First-principles data

Compound & Symmetry & Case & Method & Remark & Result \\
\hline
C2 surface species on a Ni$_{2}$Al$_{3}$(10$\bar{1}$1) slab with aluminum termination & - & - & rev-vdW-DF2 & this method missed its lab check & formation energy (against CH4(g) and H2(g)) 3.47 eV \\
gas-phase protolysis SiH(N(CH3)2)3 + HCOOH → Si(N(CH3)2)3(OCHO) + H2 & - & - & ωB97X-D3(BJ) & - & Si-H distance (reacting bond in the first reactant) 1.49 Å; Si-H Mayer bond order (reacting bond in the first reactant) 0.97; Hirshfeld charge on the Si in the first reactant 0.41 e; H-O distance (reacting bond in the second reactant) 0.97 Å; H-O Mayer bond order (reacting bond in the second reactant) 0.95 \\
CH$_{3}$CH$_{2}$CH(ads) → CH$_{3}$CH$_{2}$C(ads) + H(ads) on Ti$_{5}$Si$_{3}$(0001) with mixed Si/Ti termination & - & - & rev-vdW-DF2 & this method missed its lab check; the program warned about an electronic state & activation barrier from the adsorbed reactant 0.47 eV \\
shorted capacitor of wurtzite AlN (0001) on Pt(111) and under Ti-ended TiN(111) & - & 8 cation planes thick, fcc Pt and rock-salt TiN strained to fit the film, abrupt single-domain model, polarized away from the top interface & LDA on r2SCAN+rVV10 geometries & the same calculation in HSE06 missed its lab check & electron barrier (interface that the polarization points away from) 1.95 eV; electron barrier (interface that the polarization points toward) 3.07 eV; hole barrier (interface that the polarization points away from) 2.41 eV; hole barrier (interface that the polarization points toward) 1.29 eV \\
the gas-phase addition VOCl3 + SiH2Cl2 → V(SiH2ClO)Cl4 & - & - & transition-state theory with Eckart tunneling on r2SCAN-D4//ωB97X-D3(BJ) & not checked against measurements; may be far slower at low pressure & log10 of the rate constant in cm³ molecule⁻¹ s⁻¹ (100 °C, high-pressure limit) -29.3; log10 of the rate constant in cm³ molecule⁻¹ s⁻¹ (200 °C, high-pressure limit) -26.2; log10 of the rate constant in cm³ molecule⁻¹ s⁻¹ (300 °C, high-pressure limit) -24.2; log10 of the rate constant in cm³ molecule⁻¹ s⁻¹ (400 °C, high-pressure limit) -22.8 \\
gas-phase reaction MoCp2 + Si(OOH)(OSiH3)3 → MoH(OOSi(OSiH3)3)Cp2 & - & second reactant: a molecular model of a hydroperoxide; surface modeled: silica & transition-state theory with Eckart tunneling on PBE0-D3(BJ)//ωB97X-D3(BJ) & not checked against measurements; needs a change of spin, so may be far slower; another path, which needs no crossing of spins, may set the rate & log10 of the rate constant in cm³ molecule⁻¹ s⁻¹ (100 °C, singlet path, high-pressure limit) -19.6; log10 of the rate constant in cm³ molecule⁻¹ s⁻¹ (200 °C, singlet path, high-pressure limit) -19.2; log10 of the rate constant in cm³ molecule⁻¹ s⁻¹ (300 °C, singlet path, high-pressure limit) -18.9; log10 of the rate constant in cm³ molecule⁻¹ s⁻¹ (400 °C, singlet path, high-pressure limit) -18.7 \\
SiO$_{2}$(101) (α-cristobalite, 4.9 single silanols/nm²) & - & band of the umbrella of CH3 bonded to C (2 modes per cell) at the reacting site after the step O-HfCl3* + iPrOH → O-HfCl2(OiPr)* + HCl (earlier: HfCl4 binds at O-H and loses Cl as HCl), supercell cross-section 1.6 nm² & r2SCAN+rVV10 & such values missed their lab check in r2SCAN+rVV10; the product may have lower forms & harmonic wavenumber (intensity-weighted mean) 1386 cm-1 \\
amorphous Hf2Si2O5N2 & - & one N2 molecule, at one cell's bottleneck, centred 1.81 Å from the nearest atom of the undisturbed glass, closest contact N to Hf 2.11 Å & rev-vdW-DF2 on r2SCAN+rVV10 geometries & not checked against measurements; a learned potential made the glass; bonds of the glass change; for the intact gas, which may also react with the glass & barrier to permeation (highest point of the easiest path through the glass, relative to the free gas) 3.99 eV; barrier to diffusion (highest point of the easiest path through the glass, relative to the lowest site) 3.00 eV \\
first intermediate along the pathway for aqueous Al–P cleavage by HBr in AlP modeled as the Al(OH)$_{2}$(H$_{2}$O)-PH$_{2}$ cluster & - & 3 further explicit waters, etchant at 1 mol/L, its parts already together, a path on which the metal first binds the new group; at this point: with the bond whole and no new group other than water on the metal & B3LYP-D4/C-PCM & - & Al-P distance (bond to the leaving group) 2.847 Å \\
reaction Al(N(CH3)2)2(iPr-amd)* → Al(N(CH3)2)(iPr-amd)* + N(CH3)2* on Al/Cu-terminated θ-CuAl2(101) & - & iPr-amd: N,N'-diisopropylacetamidinate & harmonic transition-state theory on optB88-vdW//rev-vdW-DF2 & the same calculation in rev-vdW-DF2 missed its lab check on barriers & log10 of the forward rate constant in s⁻¹ (200 °C) 10.7; log10 of the forward rate constant in s⁻¹ (300 °C) 11.1; log10 of the forward rate constant in s⁻¹ (400 °C) 11.4; log10 of the backward rate constant in s⁻¹ (300 °C, per site at unit coverages) 4.7; log10 of the reaction probability per collision from the gas (300 °C) 0.0 \\
gallium arsenide & - & Au incorporated on the Ga sublattice, net magnetization 3 μB (q = +1), 2 μB (q = 0) & HISS & the spin is unsure; such values missed their lab check & vertical emission energy if radiative (electron capture at charge +1) 1.53 eV; vertical photoionization energy (hole release from charge +1) 0.18 eV \\
the reaction N2H4* → 2 NH2* on Ir(111) precovered with 1.9 acac per nm² & - & 1.61 nm² cell, acac: acetylacetonate & harmonic transition-state theory on rev-vdW-DF2 & this method missed its lab check on clean surfaces' barriers & log10 of the forward rate constant in s⁻¹ (200 °C) 10.9; log10 of the forward rate constant in s⁻¹ (300 °C) 11.1; log10 of the forward rate constant in s⁻¹ (400 °C) 11.3; log10 of the backward rate constant in s⁻¹ (300 °C, per site at unit coverages) 2.9 \\
stepped V(110) surface with a single Zr adatom at a close-packed step & - & - & transition-state theory on RPBE with PBEsol's prefactor & the same calculation in r2SCAN+rVV10 missed its lab check on barriers; the saddle is unconfirmed & rate per path of hopping along the step's foot (25 °C) 2.6e+08 s⁻¹; rate per path of hopping along the step's foot (100 °C) 1.6e+09 s⁻¹; rate per path of hopping along the step's foot (250 °C) 1.2e+10 s⁻¹; rate per path of hopping along the step's foot (400 °C) 3.9e+10 s⁻¹ \\
transition structure for PtH(CH$_{3}$)$_{2}$(PH$_{2}$) formation from Pt(CH$_{3}$)$_{2}$ and PH$_{3}$ by gas-phase oxidative addition & - & triplet channel & ωB97X-D3(BJ) & - & magnitude of the imaginary frequency 156 cm-1; total Hirshfeld charge on the first reactant's atoms -0.04 e; net spin population on the first reactant's atoms 1.77 \\
tungsten & No. 229 & ordered alloy with calcium at a site fraction x = 1/16 on the tungsten sublattice, neutral W$_{15}$Ca supercell, space group Pm-3m & GGA-PBEsol & - & mean lattice constant a (of the host's cell) 3.171 Å \\
amorphous phase of GeS$_{2}$ & - & reaction Ge-S + H2S → Ge-SH + H-S of one molecule with one Ge-S bond, one representative site, d(Ge–S) = 2.22 Å, ∠Ge–S–Ge = 106°, attacked Ge bound to 4 S, leaving S to 2 Ge & transition-state theory on r2SCAN+rVV10 & not checked against measurements; a learned potential made the glass; may be several orders of magnitude too high; no tunnelling or back reaction & log10 of the rate constant in s⁻¹ (once the molecule is beside the bond, 25 °C) -10.1; log10 of the rate per bond in s⁻¹ (in equilibrium with the gas at 1 bar, 25 °C) -11.6 \\
bare (110)-oriented GaSb substrate & - & etch step CH3Cl(g) → CH3 (on 1 Sb) + Cl (on 1 Ga) (CH3Cl breaking its C-Cl bond), supercell cross-section 1.58 nm² & r2SCAN+rVV10 & - & change in the cell's outward dipole (at the transition state, from the surface before the step) 0.05 e Å; change in the cell's outward dipole (with the products adsorbed, from the surface before the step) -0.11 e Å \\
Ru2Al3 & I4/mmm & He migration by the interstitial mechanism, in the fastest direction, within the (001) plane & r2SCAN + harmonic transition-state theory & not checked against measurements; most of the impurity would be trapped at vacancies, so a measured diffusivity would be lower; reaching this path from the most stable site may cost more & log10 of the diffusivity in m²/s (100 °C) -12.0; log10 of the diffusivity in m²/s (400 °C) -9.4; log10 of the diffusivity in m²/s (800 °C) -8.2; activation energy of diffusion (Arrhenius slope at 400 °C) 0.43 eV; log10 of the diffusion prefactor D0 in m²/s (400 °C) -6.1 \\
In/Mo(211) (single adatom) & - & - & r2SCAN+rVV10 & this method missed its lab check on barriers; the program warned about an electronic state; the slab's magnetism may be an artefact & barrier for exchange with a surface atom 1.721 eV \\
V_In near the interface of Al$_{2}$O$_{3}$ with cation-terminated In$_{0.5}$Ga$_{0.5}$As(001) & - & 6.4 Å into the In0.5Ga0.5As from interface 2, the lower cation-terminated (001) face of In0.5Ga0.5As against Al2O3, at a site bonded to 4 As & HSE06 & one site in one model & net spin moment (charge state -2) 1 μB; shortest distance across the vacancy, As-As (charge state -2) 3.38 Å; largest Hirshfeld spin of one atom, on As (charge state -2) 0.45 μB \\
reaction RuCl4(g) + 2 [Al(CH3)2Cl]2(g) → Ru(s) + 4 Al(CH3)Cl2(g) + 4 CH3(g) & - & - & RPBE//rev-vdW-DF2 & this method missed its lab check, putting depositions too far uphill & electronic reaction energy 2.94 eV; reaction free energy with each gas at 1 bar (200 °C) -1.22 eV; reaction free energy with each gas at 1 bar (300 °C) -1.98 eV; reaction free energy with each gas at 1 bar (400 °C) -2.73 eV \\
isolated slab with 6 metal-atom layers built from bulk P21/c ZrO$_{2}$ in the (001) orientation & - & (2×1) surface supercell, unpassivated, 1 La_Zr + 1 F_O per 54 Å², dopants in the top cation layer & one-shot HSE06 on r2SCAN+rVV10 orbitals and geometries & not checked against measurements & solution energy (taking up hexagonal La2O3 and HF and giving off monoclinic ZrO2 and H2O) -2.450 eV per La \\
clean (110) facet of RuAl & - & ordered monolayer of the sulfonic acid C10H5F17O3S (R-SO3H → RSO3* + ½ H2, R = 1H,1H,2H,2H-perfluorodecyl) & optB88-vdW on rev-vdW-DF2 geometries & not checked against measurements; r2SCAN+rVV10's magnetism here may be an artefact; a small difference, which magnifies errors & reaction energy per added molecule (on going from 2.28 to 2.66 per nm², negative if favourable) -3.4 eV; reaction energy per added molecule (on going from 2.66 to 3.19 per nm², negative if favourable) -3.4 eV \\
amorphous Al$_{2}$O$_{3}$ film on a β-Ga$_{2}$O$_{3}$($\bar{2}$01) substrate & - & O vacancy (charge +2; 1.9 Å into the amorphous Al2O3 from the interface; nearest its centre are O at 1.4 Å, Al at 1.7 Å and O at 1.7 Å) in a stack & PBEsol on HSE06 geometries & atoms' shifts narrowly missed their lab check; one small model of the interface; the glass has partly ordered & initial-state O 1s binding-energy shift caused by the defect (one atom 1.4 Å from the defect's centre) 1.02 eV; initial-state Al 2p binding-energy shift caused by the defect (one atom 1.7 Å from the defect's centre) 0.96 eV; initial-state O 1s binding-energy shift caused by the defect (one atom 1.7 Å from the defect's centre) 1.67 eV; initial-state Al 2p binding-energy shift caused by the defect (one atom 1.9 Å from the defect's centre) 0.64 eV; initial-state Al 2p binding-energy shift caused by the defect (one atom 2.0 Å from the defect's centre) 0.74 eV; initial-state O 1s binding-energy shift caused by the defect (one atom 2.1 Å from the defect's centre) 1.25 eV \\